{"compound": "non-crystalline HfO2 with 6.7 surface OH groups per square nanometer", "system": "ZrCl4 adsorbed on a full inhibitor layer of aniline (bound by aniline + OH* → C6H6N* + H2O; 4.2 per nm²), less one molecule per cell,, 1.19 nm² cell, gas at 10 Pa", "method": "transition-state theory on optB88-vdW//r2SCAN+rVV10", "remark": "not checked against measurements; one patch of a glass that a learned potential made; with estimated vibrations", "log10 of the equilibrium fractional coverage by the intact molecule, ignoring reactions (250 °C)": 0.0}
{"compound": "methylated amorphous SiO2 (a model of SiOCH), with 2.8 Si-CH3 and 1.4 OH per nm²", "system": "reaction O-H* + SiH(NMe2)3 → O-SiH(NMe2)2* + HNMe2 (SiH(NMe2)3 = tris(dimethylamino)silane) at a full inhibitor layer of (dimethylamino)trimethylsilane (bound by SiMe3(NMe2) + H* → SiC3H9* + C2H7N; 0.7 per nm²), 1.45 nm² cell, gas at 10 Pa", "method": "transition-state theory on optB88-vdW//r2SCAN+rVV10", "remark": "not checked against measurements; one patch of a glass that a learned potential made; the slab may have a lower form; with estimated vibrations", "log10 of the rate constant of the reaction from the adsorbed state in s⁻¹ (250 °C)": -9.2}
{"compound": "W(110) + (2×1)-O(3-fold hollow) at θ = 1/2", "system": "bis(ethylcyclopentadienyl)ruthenium adsorbed on a full inhibitor layer of butanethiol (bound by BuSH → C4H9S* + ½ H2; 5.3 per nm²), 1.70 nm² cell", "method": "r2SCAN+rVV10", "remark": "not checked against measurements", "molecular adsorption energy (negative if bound) [eV]": -0.66}
{"compound": "bare TiN(100)", "system": "tricarbonyl(1,3-cyclohexadiene)ruthenium adsorbed on a full inhibitor layer of ethanol (bound by EtOH → C2H5O* + ½ H2; 6.7 per nm²), less one molecule per cell,, 1.78 nm² cell", "method": "rev-vdW-DF2//r2SCAN+rVV10", "remark": "not checked against measurements", "molecular adsorption energy (negative if bound) [eV]": -0.56}